Calculated properties

[DFT-PBEsol] AlGaNP (space group P3m1) (remark: doubtful: the cell and its end members may not have kept one structure): energy of mixing from Al2NP and Ga2NP in the P3m1 structure = 62.77 meV/atom
[DFT (LDA)] Ga2Al4SbPAs4 (space group C222): hole mass (harmonic mean over directions) = 0.165 m_e
[DFT-PBE] trigonal ZnMgSe2 (space group P3m1, #156): lattice constant a = 4.147 Å, lattice constant c = 6.787 Å, density = 4.068 g/cm³, mean distance to the nearest neighbour = 2.513 Å, shortest distance between two atoms = 2.486 Å
[DFT-r2SCAN] PbTh, (11-20) thin film, with a thickness of about 9 Å: theoretical band gap = 0.00 eV
[rVV10] tetragonal SnGeO2 (space group P4/nmm, #129): lattice constant a = 3.778 Å, lattice constant c = 9.432 Å
[DFT-PBEsol] orthorhombic CoB (cobalt monoboride) (space group Pnma, #62), (010) slab, thickness t = 7.6 Å (remark: doubtful): density of states within about 0.2 eV of the Fermi level = 0.311 states/eV per atom
[DFT-PBEsol] SnP (space group I4mm), (100) surface, 11.5 Å film: work function = 4.73 eV
[DFT-PBE] trigonal Ga3AsSb2(11-20) surface (space group P3m1, #156), thickness t = 6.4 Å: mean distance to the nearest neighbour = 2.587 Å, distance between the film's outermost nuclei = 4.948 Å, shortest distance between two atoms = 2.473 Å
[DFT-PBEsol] monoclinic ZrHfS4(010) surface (space group P21/c, #14), thickness t = 6.3 Å: ionization potential = 6.75 eV
[PBEsol+D3] monoclinic SnMg2Br6 (space group C2/m, #12), 2D form, 2-layer stack: electron affinity = 3.54 eV
[DFT-PBEsol] monoclinic HfZrO4 (HZO) (space group Pc, #7), neutral vacancy on the Zr sublattice (V_{Zr}), 24 atoms per supercell, pure elements as reference (remark: doubtful: the run may have ended in a false, metastable or unconverged electronic or spin state): formation energy = 16.75 eV
[DFT-PBEsol] Al2NP (space group P3m1): lattice constant a = 3.461 Å, lattice constant c = 5.788 Å, density = 2.737 g/cm³, mean distance to the nearest neighbour = 2.029 Å, shortest distance between two atoms = 1.904 Å